Calculated properties

Within r²SCAN molecular dynamics, one impact of a neutral 5 eV F atom on amorphous SiO2 with 1.4 free OH groups per nm² (incident along the normal, aimed at a point 0.1 Å from the highest Si atom, on a line that passes 1.28 Å from O at the top and 1.96 Å from H 0.1 Å above the top, slab at 0 K, depths below the host's highest atom, negative above it) (remark: the total energy wasn't well conserved; one trajectory, not a mean; a learned potential made the glass) is found to have a kinetic energy of the slab (at 1.3 fs) of 0.00 eV, a kinetic energy of the slab (at 9.9 fs) of 0.02 eV, a kinetic energy of the slab (at 18.5 fs) of 0.07 eV, a kinetic energy of the slab (at 28 fs) of 1.15 eV, a kinetic energy of the slab (at 34 fs) of 2.14 eV and a kinetic energy of the slab (at 47.5 fs) of 2.66 eV.